Calculated properties

DFT-LDA predicts that AlInO6SnSr [R3, #146] has an energy of mixing from SrIn2SnO6 and SrAl2SnO6 in the R-3 structure of 20.81 meV/atom.